{"formula": "EuRh2", "sg": "Fd-3m", "case": "(100) surface, ending in half a plane of Rh over Eu", "xc": "DFT-r2SCAN", "on-site magnetic moment μ of the outermost Rh atoms [μB]": 0.58, "on-site magnetic moment μ of the outermost Eu atoms [μB]": 6.80}
{"formula": "Ba4Fe3Se10", "sg": "P21/c", "case": "(011) face, Ba-terminated, with Se beneath", "xc": "r2SCAN+rVV10", "on-site magnetic moment μ of the outermost Fe atoms [μB]": 3.50}
{"formula": "NaMnF4", "sg": "P21/c", "case": "(10-1) surface, ending in F over F and NaMn", "xc": "r2SCAN+U", "on-site magnetic moment μ of the outermost Mn atoms [μB]": 3.21}
{"formula": "BMnO4Sr", "sg": "Pnma", "case": "(001) face, B-terminated, with 2 O beneath", "xc": "r2SCAN+U", "on-site magnetic moment μ of the outermost Mn atoms [μB]": 3.24}